Computed values

Q: What does DFT (r2SCAN) give for Co1 O4 Rh1 (P2/m) (remark: doubtful: it includes the strain energy of another functional's geometry)?
A: The mixing energy relative to CoO2 and RhO2 in the R-3m structure is 19.14 meV per atom.